First-principles data

Formula	Space group	System	Theory	Remark	Result
YScGa	-	(100) film, ~8 Å thick, indexed on the ordered crystal's axes, outermost Ga replaced by Cd	DFT-LDA	-	calculated band gap 0.00 eV
Zr5TaN6	#6	arsenic-for-nitrogen substitution (As_N) (next to 1 Ta and 5 Zr), substituted fraction x = 1/12	r2SCAN meta-GGA	-	a-axis length 3.200 Å; lattice parameter b 5.582 Å; unit-cell edge length c 8.514 Å; average distance from the impurity site to the 6 nearest atoms 2.494 Å; per-atom volume change ΔV/V_0 5.713 %
BaCrNiAs2	I-4m2	neutral Ba vacancy, 25-atom cell	TASK	doubtful	electronic density of states near the Fermi level (within about 0.4 eV) 0.321 states/eV per atom; spin polarization near the Fermi level 80.18 %; total spin magnetic moment of the cell 7.998 Bohr magnetons; maximum site-projected spin moment 3.100 Bohr magnetons
Ba2SeH2	#139	-	HSE06 hybrid DFT	-	B_0 36 GPa
Fe6Ga2Al	C2/m	-	HSE06 hybrid DFT	-	total magnetic moment per atom 1.78 μB per atom
Co2Pt3Ni	#1	-	PBEsol+DMFT	-	largest persistent d-electron local moment in the paramagnet 1.454 Bohr magnetons; largest instantaneous d-shell moment m_inst 1.845 Bohr magnetons; QP mass enhancement 3.035
YMn2Al5	#139	neutral yttrium-on-aluminum antisite (Y_Al) (12-fold site), 32-atom supercell	HSE06 hybrid DFT	doubtful	total spin magnetic moment of the cell 28.12 Bohr magnetons
Hf2S3Se	#6	sheet, 2-layer-thick film	HISS+SOC	-	valence band maximum below the vacuum level 6.91 eV
MgScCrS4	#74	-	DFT-LDA	-	maximum site-projected spin moment 2.843 Bohr magnetons
Pt5AlSn	#123	neutral tin-on-platinum antisite (Sn_Pt) (11-fold site), 28-atom supercell	TM	-	electronic density of states near the Fermi level (within about 0.4 eV) 0.265 states/eV per atom
In5Ga3As4Sb4	P1	-	AM05	-	calculated HOMO-LUMO energy gap ΔE_HL 0.000 eV
InGa3N3As	#8	(010) facet, 8.7 Å thin film	optB88-vdW	-	valence band maximum below the vacuum level 5.12 eV
V5Cr4Zn	#123	(101) facet, 11.4 Å thin film	optPBE-vdW	-	electronic density of states near the Fermi level (within about 0.2 eV) 1.057 states/eV per atom
InAu7Ge2	#139	(100) facet, 8.7 Å thin film	DFT (PBEsol)	doubtful: the cells may differ in a second way, such as a distortion that only some of them made, so their differences needn't come from the stated change	E_surf 0.58 J/m2
Ta2Nb2N5	Cm	-	r2SCAN meta-GGA	-	electronic density of states near the Fermi level (within about 0.4 eV) 0.199 states/eV per atom; alloy formation enthalpy from the I4/m parent compounds Ta4N5 and Nb4N5 -12.29 meV atom⁻¹
Ba4GaO	#31	-	HSEsol	-	electronic density of states near the Fermi level (within about 0.4 eV) 0.732 states/eV per atom